First-principles data

Within HSE06, ordered Si0.5Ge0.5 (Cm, monoclinic) (at a pressure of 3 GPa) is found to have a volume of 21 Å³ per atom.
WMoC (P-3m1) was studied in HSE06, where its formation energy equals 0.0 eV per atom.
6H-SiC (P63mc, hexagonal) (biaxial ε∥ = +1%, (11-20) plane) was studied in GFN1-xTB (tight binding), where its energy relative to the unstrained cell equals 3.153 meV/atom and its mean in-plane stress, positive in tension equals 4.430 GPa.
ZrNbCu2Si4 (P4mm, tetragonal) was studied in HSE06, where its formation energy equals -0.5 eV per atom.
SrCdZn2Sn (Imm2, orthorhombic) was studied in PET-MAD-S 1.6 (machine-learned potential), where its volume equals 24 Å³ per atom.
Within PBEsol, PtAu3 (P-6m2, hexagonal) is found to have a volume of 16 Å³ per atom.
Hf4AuZnN2 (P-6m2, hexagonal) was studied in PBEsol, where its formation energy equals -1.1 eV per atom.
Within BEEF-vdW, CoPtSi4 (P4/mmm, tetragonal) is found to have an elastic constant C33 of 216.3 GPa, an elastic constant C44 of 58.45 GPa, a Poisson's ratio (Hill average) of 0.364, a longitudinal speed of sound in a polycrystal of 5.596 km/s, a transverse speed of sound in a polycrystal of 2.588 km/s and an elastic Debye temperature of 356.1 K.